Calculations on the reaction SiIOCH(CH3)2* → CH3CH(CH3)O* + SiI* on Si/Ti-terminated Ti5Si3(0001) with rev-vdW-DF2 (remark: the program warned about an electronic state; the barrier may be too low, as DFT didn't follow the whole path) yield a O-Si distance in the transition state (breaking bond) of 2.55 Å, a magnitude of the transition state's imaginary frequency (rigid slab) of 110 cm-1, a net Bader charge on the adsorbate in the transition state of -1.05 e and a zero-point correction to the forward barrier of -0.02 eV.